DFT results

With r²SCAN+rVV10, we obtain for CdHfN2 (R-3m) a shear modulus of 79 GPa and a tensile modulus of 208 GPa. With r²SCAN, we obtain for LuAsO₃ (Pnma, #62) a shear modulus of 59 GPa and a tensile modulus of 152 GPa. With GGA-PBEsol, we obtain for La₃SbTe₃ (R3c, #161) a shear modulus of 34 GPa and a tensile modulus of 86 GPa. Calculations on NbPd (Pnma, #62) with LDA yield a shear modulus of 71 GPa and a tensile modulus of 192 GPa. With r²SCAN, we obtain for Al₄Ge₃O₁₂ (I222, #23) a shear modulus of 112 GPa and a tensile modulus of 277 GPa. Calculations on Ni₂BiTe (P6̄m2, #187) with r²SCAN yield a shear modulus of 42 GPa and a tensile modulus of 110 GPa. Calculations on MgAl₂SbAsSe₄ (P3m1, #156) with r²SCAN yield a shear modulus of 14 GPa and a tensile modulus of 36 GPa. Calculations on Na₂Ba₃O₄ (P3̄m1, #164) with r²SCAN+rVV10 yield a shear modulus of 25 GPa and a tensile modulus of 67 GPa. With r²SCAN, we obtain for MgSnP₂ (Pna2₁, #33) a shear modulus of 29 GPa and a tensile modulus of 75 GPa. With r²SCAN, we obtain for L21 Co₂MnAl a shear modulus of 118 GPa and a tensile modulus of 295 GPa. Calculations on nitratine (nitrate of soda) (R3̄c, #167) with r²SCAN+rVV10 yield a shear modulus of 17 GPa and a tensile modulus of 44 GPa. As measured, NaNO3 (R-3c) has a shear modulus of 12 GPa (nitratine, single crystal, 298 K, isotropic average). With r²SCAN, we obtain for Sr₂Nb₅O₉ (P4/mmm, #123) a shear modulus of 109 GPa and a tensile modulus of 277 GPa. With r²SCAN+rVV10, we obtain for Cu2SiS3 (Cmc21) a shear modulus of 40 GPa and a tensile modulus of 104 GPa. Calculations on diopside (calcium magnesium disilicate) (C2/c, #15) with r²SCAN+rVV10 yield a shear modulus of 76 GPa and a tensile modulus of 189 GPa. Measurements on it find a shear modulus of 63.7 GPa (diopside) and a Young's modulus of 165 GPa (diopside, polycrystal, quasi-isotropic average). Calculations on Ta2CN (P63/mmc) with r²SCAN yield a shear modulus of 183 GPa and a tensile modulus of 463 GPa. Calculations on AgAlP2S6 (C2) with r²SCAN+rVV10 yield a shear modulus of 20 GPa and a tensile modulus of 51 GPa. With r²SCAN+rVV10, we obtain for CsAcO2 (P4/nmm) a shear modulus of 13 GPa and a tensile modulus of 35 GPa. With r²SCAN+rVV10, we obtain for Mg₄TeSe₃ (P4/nmm, #129) a shear modulus of 41 GPa and a tensile modulus of 101 GPa. Calculations on Ir₂TlAs₂ (I4/mmm, #139) with GGA-PBEsol yield a shear modulus of 32 GPa and a tensile modulus of 84 GPa. Calculations on Rb₂MgO₂ (Ibam, #72) with r²SCAN+rVV10 yield a shear modulus of 14 GPa and a tensile modulus of 39 GPa. With r²SCAN, we obtain for B2 PdCu (Pm-3m) a shear modulus of 49.9 GPa and a tensile modulus of 137 GPa. Calculations on PtAg₇ (Fm3̄m, #225) with r²SCAN yield a shear modulus of 39 GPa and a tensile modulus of 105 GPa. Calculations on NbRh₃Ga₂ (P4/nmm, #129) with r²SCAN yield a shear modulus of 82 GPa and a tensile modulus of 218 GPa. Calculations on KSc₁₇Se₂₅ (Cm, #8) with r²SCAN yield a shear modulus of 16 GPa and a tensile modulus of 40 GPa.